DFT results

We ran r2SCAN meta-GGA on the Mg-Co-Ni compound Mg2CoNi3 (space group #194) and found that its calculated band gap is 0.0 eV. When Sm2SiO4(SeO4) (space group #2) is calculated with r²SCAN+rVV10, the hole self-trapping energy is 0.89 eV and the depth of the self-trapped hole's level is 2.12 eV. We ran r2SCAN meta-GGA on the (105) face of Ta-W-Mo compound TaW2Mo2 (space group #139) and found that its surface energy is 3.3 J/m². When the Ta-Pd-Tl compound TaPd12Tl3 (space group #123) is calculated with r2SCAN meta-GGA, the bulk modulus is 159 GPa. We ran r²SCAN+rVV10 on KAl5O2N4 (space group #119) and found that its net magnetic moment is 0.0 μB per atom. When Li2Mg3SnP4 (lithium magnesium tin phosphide) (space group #121) is calculated with r2SCAN meta-GGA, the shear modulus is 37 GPa and the Young's modulus is 92 GPa. When TlDy4In3Se8 (space group R-3m) is calculated with r²SCAN+rVV10, the volume is 28 Å³ per atom. When CaNi3O6 (space group P6322) is calculated with r²SCAN+U, the net magnetic moment is 0.0 μB per atom.